r2SCAN predicts that Zr5O3 [P21] has a volume of 15 Å³ per atom. r2SCAN+rVV10 predicts that Mo5P3 [#6] has a volume of 14 Å³ per atom. r2SCAN predicts that FeTi2W13 [#166] has a volume of 16 Å³ per atom. r2SCAN predicts that BiNb6Sb [#210] has a volume of 19 Å³ per atom.